Calculated properties

Within r²SCAN, an isolated P solute atom in Ti3VC4 in Cmmm is found to have a heat of solution of phosphorus on the carbon sublattice of 1.12 eV, a heat of solution of phosphorus on the carbon sublattice at the solubility limit of 1.84 eV and a P_C defect relaxation volume ΔV_rel of 10.3 Å^3.